compound  space group  functional  remark  result
ScPtSb(110)/copper gallium sulfide (110) interface  -  r2SCAN+rVV10 with HSE06 band edges  -  valence offset (film less substrate) 1.14 eV; conduction offset (film less substrate) -0.270 eV
silver(111) on top of calcium metaniobate (010), coincidence cell 2  -  r2SCAN+rVV10  -  shortest distance across 2.29 Å; interface dipole -0.166 eV
titanium dioxide (100) [P4<sub>2</sub>/mnm] on top of AlGaAs<sub>2</sub>(001) [zincblende (100)]  -  r2SCAN+rVV10  -  work of separation 0.359 J/m²; shortest distance across 1.87 Å; interface dipole 0.654 eV
lanthanum fluorosulfide (001)/magnesium germanium arsenide (110) interface, coincidence cell 3  -  r2SCAN+rVV10 with HSE06 band edges  -  valence offset (film less substrate) -2.08 eV; conduction offset (film less substrate) -1.24 eV
platinum(100)/germanium selenide (100) contact  -  r2SCAN+rVV10 with HSE06 band edges  this method failed a lab check: a barrier's change between two metals on one substrate  electron barrier 0.645 eV; hole barrier 0.687 eV
zirconium disulfide/MoTeS vdW heterojunction  -  r2SCAN+rVV10  -  binding energy 15.5 meV/Å²; spacing 3.30 Å; interface dipole 0.0202 eV
Pm-3m TiTc(111) on I4/mmm Ba4As2O(001)  -  r2SCAN+rVV10 with HSE06 band edges  this method failed a lab check: a barrier's change between two metals on one substrate  electron barrier 0.0899 eV; hole barrier 1.04 eV
Fm-3m Al(100) on Fm-3m SrO(100)  -  r2SCAN+rVV10  this method failed a lab check: work of separation  work of separation 0.910 J/m²
silver(111)–sodium oxide (111) interface  -  r2SCAN+rVV10  -  spacing 2.88 Å
P-3m1 SnSe2(0001) on P-1 Bi4O7(010)  -  r2SCAN+rVV10  -  work of separation 0.261 J/m²; shortest distance across 3.47 Å; interface dipole 1.21 eV
BN on WTeSe  -  r2SCAN+rVV10 with HSE06 band edges  -  electron barrier from the lower sheet into the upper 2.83 eV
zirconium silicon selenide (001)/thallium indium ditelluride (110) contact  -  r2SCAN+rVV10 with HSE06 band edges  this method failed a lab check: a barrier's change between two metals on one substrate  electron barrier 0.957 eV; hole barrier -0.0447 eV
strontium titanate (100)/indium nitride (10-10) interface  -  r2SCAN+rVV10 with HSE06 band edges  -  valence offset (film less substrate) -0.758 eV; conduction offset (film less substrate) 1.89 eV
hafnium disulfide (0001)/GST124(0001) interface  -  r2SCAN+rVV10 with HSE06 band edges  -  valence offset (film less substrate) -1.88 eV; conduction offset (film less substrate) -0.258 eV
barium metasilicate (001)/LaCuO<sub>2</sub>(11-20) interface  -  r2SCAN+rVV10 with HSE06 band edges  -  valence offset (film less substrate) -2.02 eV; conduction offset (film less substrate) 0.628 eV
zirconium digermanide/Cd<sub>2</sub>SeTe(001) contact  -  r2SCAN with HSE06 band edges  this method failed a lab check: a barrier's change between two contacts on one III–V crystal; this method failed a lab check: a barrier's change between two nitrides or other such compounds on Si or Ge  electron barrier -0.00573 eV; hole barrier 1.10 eV
dinickel silicide (001) on top of strontium hydride bromide (001)  -  r2SCAN+rVV10  -  shortest distance across 2.40 Å; interface dipole 0.776 eV
Pnma GdAlO3(001) on F-43m InAs(110)  -  r2SCAN+rVV10  -  work of separation 0.872 J/m²; shortest distance across 2.16 Å; interface dipole -0.240 eV
Zr<sub>2</sub>Zn<sub>2</sub>Al  Cmmm  r²SCAN  -  density 6.34 g/cm³; energy above competing phases 20 meV/atom; cohesive energy 4.01 eV/atom; states at Fermi level 0.43 per eV per atom
LuFe<sub>4</sub>Ge<sub>2</sub>  Pnnm  r²SCAN  -  formation energy -0.28 eV per atom
aluminum nitride (10-10) on top of yttrium phosphate (110)  -  r2SCAN+rVV10  -  work of separation 1.06 J/m²; shortest distance across 1.86 Å; interface dipole -0.330 eV
ruthenium(10-10) on top of germanium selenide (100)  -  r2SCAN+rVV10  -  shortest distance across 2.36 Å; interface dipole 0.928 eV
NaNiSbO<sub>4</sub>  P2/c  r²SCAN  -  formation energy -1.56 eV per atom
zinc oxide (10-10) on top of cadmium diphosphide (010), coincidence cell 4  -  r2SCAN+rVV10  -  work of separation 0.847 J/m²; shortest distance across 2.25 Å; interface dipole 0.0399 eV
GaAs<sub>0.5</sub>Sb<sub>0.5</sub>/In<sub>0.25</sub>Al<sub>0.0625</sub>Ga<sub>0.6875</sub>As heterojunction grown on In<sub>0.25</sub>Al<sub>0.0625</sub>Ga<sub>0.6875</sub>As(110)  -  HSE06 with spin–orbit coupling  -  electron barrier from the first layer into the second -0.401 eV; hole barrier from the first layer into the second 0.536 eV; computed first layer's gap 0.852 eV; computed second layer's gap 0.986 eV
platinum diphosphide (110)/titanium dioxide (112) [I4<sub>1</sub>/amd] interface  -  r2SCAN+rVV10 with HSE06 band edges  -  valence offset (film less substrate) 2.66 eV; conduction offset (film less substrate) 0.829 eV
RbLaO<sub>2</sub>(10-14) on top of silver chloride (100)  -  r2SCAN+rVV10  -  work of separation 0.861 J/m²; shortest distance across 2.24 Å; interface dipole -2.24 eV
HgCdTe<sub>2</sub>(001) [zincblende (100)]/tantalum oxynitride (11-1) interface  -  r2SCAN+rVV10 with HSE06 band edges  -  valence offset (film less substrate) 2.25 eV; conduction offset (film less substrate) -0.395 eV
molybdenum diselenide (0001)/RbTmS<sub>2</sub>(10-14) interface  -  r2SCAN+rVV10 with HSE06 band edges  4f levels left out  valence offset (film less substrate) 0.0602 eV; conduction offset (film less substrate) -1.72 eV
copper(111) on top of YCuS<sub>2</sub>(001)  -  r2SCAN+rVV10  this method failed a lab check: work of separation  work of separation 0.752 J/m²
BaMg<sub>2</sub>Bi<sub>2</sub>(10-11)/LiTa<sub>3</sub>O<sub>8</sub>(010) interface  -  r2SCAN+rVV10 with HSE06 band edges  -  valence offset (film less substrate) 4.73 eV; conduction offset (film less substrate) 0.391 eV
Ca<sub>4</sub>P<sub>2</sub>O(001) on top of beryllium oxide (10-10), coincidence cell 2  -  r2SCAN+rVV10  -  work of separation 1.40 J/m²; shortest distance across 2.23 Å; interface dipole -0.877 eV